Simulation summary

LDA predicts that neutral Ni on the vanadium site in Ni3VZr2 (R-3m) (24-atom cell) has a near-Fermi-level density of states (DOS, window half-width ≈ 0.4 eV) of 1.182 states/eV per atom. r2SCAN+rVV10 gives NiRh3B2 (C2/m) a V/N of 11.2 Å3/atom. r2SCAN gives a neutral Pu monovacancy (4-fold site) in AlPu3 (P4mm) (32-atom cell) a near-Fermi-level density of states (DOS, window half-width ≈ 0.4 eV) of 1.568 states/eV per atom, a degree of spin polarisation around E_F of 3.31 %, a net magnetic moment of the simulation cell (spin only) of 6.538 Bohr magnetons and a maximum site-projected spin moment of 5.135 Bohr magnetons. HSE12s predicts that neutral interstitial H in Pd9ZrY2 (P4/mmm) (24-atom cell) has a near-Fermi-level density of states (DOS, window half-width ≈ 0.4 eV) of 0.158 states/eV per atom. OFR2 gives Ta at the Al position in B8 aluminum arsenide (1 in 18) a near-Fermi-level density of states (DOS, window half-width ≈ 0.4 eV) of 0.226 states/eV per atom. optPBE-vdW gives WTa5C6 (C2/m) a calculated band gap of 0.00 eV. PET-OMat-S (machine-learned potential) gives Pd at the Si position in dizirconium silicide (Zr2Si) (I4/mcm) (1 in 8) a ΔE_sub of 1.31 eV. r2SCAN predicts that FeCuCa2O3Se (P4/nmm) has an E_form of -2.04 eV per atom. r2SCAN predicts that Ta3Mo (P21/m) has a V/N of 17.3 Å3/atom. r2SCAN predicts that Cu at the Fe position in FeNa6S4 (P6_3mc) (1 in 4) (remark: doubtful: the run may have ended in a false, metastable or unconverged electronic or spin state) has a near-Fermi-level density of states (DOS, window half-width ≈ 0.4 eV) of 0.216 states/eV per atom and a degree of spin polarisation around E_F of -89.15 %. r2SCAN gives a neutral Ge monovacancy in Rh3Ge2 (P-3m1) (30-atom cell) a mean outward displacement of first-shell atoms from the defect site of -0.026 Å and a maximum host-atom displacement of 0.110 Å. vdW-DF2 gives Cu2Ni5Ru (Immm) (remark: doubtful: it includes the strain energy of another functional's geometry) an E_form of 0.15 eV per atom. r2SCAN gives TlCr5S8 (C2/m) (remark: not the ground state) a calculated maximum gap around the Fermi energy of 0.809 eV and a calculated highest occupied to lowest unoccupied eigenvalue gap of 0.809 eV. r2SCAN predicts that Tl substituting for Ga in MgIn9Ga2 (P4/mmm) (1 in 4) (remark: doubtful: the k-mesh, or the interpolation on it, may be too coarse) has a lattice parameter a of 4.607 Å and a lattice constant c of 14.05 Å. PBEsol gives the (11-20) face of AlCuRu4Mo2 (R-3m) (4.3 Å film) a near-Fermi-level density of states (DOS, window half-width ≈ 0.2 eV) of 0.991 states/eV per atom. r2SCAN predicts that the (11-20) face of NaGeP (P6_3mc) (3.6 Å film) has a calculated smallest direct gap of 1.106 eV. HSE06 gives a (100) thin film of NiPt2Fe (about 9 Å thick, with Co for the outermost Fe) a near-Fermi-level density of states (DOS, window half-width ≈ 0.2 eV) of 0.325 states/eV per atom, a degree of spin polarisation around E_F of -22.57 % and a maximum site-projected spin moment of 3.652 Bohr magnetons. r2SCAN predicts that spinel MgSc2Se4 (Fd-3m) has a V/N of 24.9 Å3/atom. PBEsol predicts that the (100) face of MoUC2 (Pnma) (11.2 Å film) has a surface energy σ of 3.65 J/m². HSE06 gives a neutral S-on-Ni antisite (site 2 of 2) in Cs2Ni3S4 (Fmmm) (36-atom cell) a mean outward displacement of first-shell atoms from the defect site of 0.208 Å and a maximum host-atom displacement of 0.240 Å. r2SCAN+SOC gives In at the Sb position (3-fold site) in kagome potassium vanadium antimonide (1 in 15) a near-Fermi-level density of states (DOS, window half-width ≈ 0.4 eV) of 0.552 states/eV per atom. r2SCAN+D3(BJ) predicts that Ta at the Sn position in berndtite (tin disulfide) (P-3m1) (1 in 9) (remark: doubtful) has a net magnetic moment of the simulation cell (spin only) of 0.999 Bohr magnetons. HSE06 gives the (100) face of MgCa2Se3 (Immm) (4.0 Å film) a surface energy σ of 0.59 J/m². r2SCAN predicts that the (110) face of AlYLaMg (F-43m) (7.9 Å film) has a near-Fermi-level density of states (DOS, window half-width ≈ 0.2 eV) of 0.782 states/eV per atom.